First-principles data

Crystal; Symmetry; Case; Method; Remark; Result
GaAl2N3; Cc; C on N's site, site 4a at 0.37 0.41 0.12, in the growth that favours it most; r2SCAN with HSE06 band edges; -; energy of defect formation with the Fermi level at the gap centre 2.63 eV
alpha-sodium monouranate; -; Na and U on each other's sites, charge: 0; r2SCAN meta-GGA; -; antisite pair formation energy (nearby sites) 4.34 eV
Cu10Sn3; P63/m; (10-10) surface, ending in 2 Cu over Cu5Sn; r2SCAN meta-GGA; -; work function φ 4.69 eV
NiCu3; No. 65; (110) facet, NiCu termination above 2 Cu and, on the other side, 2 Cu termination above NiCu; r2SCAN meta-GGA; -; "surface energy γ̄ (mean of top and bottom surfaces) 1.76 J/m²; directionally averaged mean tensile surface stress f 2.2 N/m"
PdHfF6; No. 225; (100) facet, F termination above PdHfF4; r2SCAN meta-GGA; -; γ_surf 0.37 J/m²
MgZn7O8; No. 156; O-site vacancy, 1b position, (x, y, z) = (1/3, 2/3, 0.88), growth chemical potentials giving the defect its lowest E_form; r2SCAN with HSE06 band edges; further charges may be stable; energy of defect formation with the Fermi level at the gap centre 0.38 eV
SrAl2Se4; No. 66; Tb replacing Sr; r2SCAN+rVV10 with HSE06 band edges; 4f levels left out; "(1+/0) defect level above the top of the valence band 3.18 eV; (1+/0) defect level below the bottom of the conduction band 0.92 eV; (0/1-) defect level above the top of the valence band 3.83 eV; (0/1-) defect level below the bottom of the conduction band 0.27 eV; (1-/2-) defect level above the top of the valence band 4.08 eV; (1-/2-) defect level below the bottom of the conduction band 0.02 eV"
Ca8AsP3I4; No. 166; O replacing As; r2SCAN+rVV10 with HSE06 band edges; further charges may be stable; "(1+/0) defect level above the top of the valence band 2.15 eV; (1+/0) defect level below the bottom of the conduction band 0.12 eV"
Ba2TeI2; No. 164; -; r2SCAN+rVV10; -; "shortest Ba–I bond length 3.43 Å; shortest Ba–Te bond length 3.54 Å"
LaAs2P3; No. 11; P-site vacancy, 2e position (0.28, 0.25, 0.93), grown under conditions most conducive to this defect; r2SCAN with HSE06 band edges; -; "charge-state 0 formation energy (EF at the VB maximum) 0.73 eV; charge-state -1 formation energy (EF at the VB maximum) 0.75 eV"
beta-gallium sesquioxide; No. 12; defect pair of S replacing O and C replacing O; HSE06 hybrid DFT; "C_O–S_O(+4) may not be converged; the host may rearrange around C_O–S_O(+4)"; total magnetic moment in charge state +4 0 μ_B
pseudobrookite-type magnesium dititanate; -; neutral Mg-site vacancy, Mg-rich; r2SCAN meta-GGA; -; change in net magnetisation 0.0 μ_B